DFT results

Compound & Symmetry & Method & Remark & ΔHf [eV atom⁻¹] \\
\hline
InMnVCl6 (indium manganese vanadium chloride) & No. 149 & GGA-PBEsol & - & -1.11 \\
HfAsSb & No. 129 & HSE & - & -0.53 \\
Mg-Ta-Cu compound MgTaCu2 & No. 123 & RPA@PBEsol & doubtful: it includes the strain energy of another functional's geometry & 0.03 \\
Y-Zn-Al compound Y2Zn3Al & No. 8 & SG4 & - & -0.44 \\
InGa4Al3Sb8 & R3m & r2SCAN+rVV10 & doubtful: it includes the strain energy of another functional's geometry & -0.20 \\
GaGeO3 & No. 162 & SevenNet-0 (machine-learned potential) & - & -1.63 \\
Li3AlP2 (lithium aluminum phosphide) & No. 72 & PET-OMAD-S (machine-learned potential) & - & -0.68 \\
AuS2Cl & No. 20 & r2SCAN+D3(BJ) & - & -0.26 \\